Within r2SCAN with HSE06 band edges, Dy replacing Ca in double perovskite NaCa$_2$IO$_6$ (in equilibrium with the host's decomposition products) is found to have a formation energy in the +1 charge state with the Fermi level at the valence band maximum of -1.77 eV. F replacing O in O2 Si1 [C222$_1$, orthorhombic] (8c site (0.16, 0.22, 0.95), most favorable growth conditions for this defect) was studied in r2SCAN with HSE06 band edges, where its formation energy in the +1 charge state with the Fermi level at the valence band maximum equals -2.65 eV, its formation energy in the 0 charge state with the Fermi level at the valence band maximum equals 2.13 eV and its formation energy in the -1 charge state with the Fermi level at the valence band maximum equals 7.42 eV.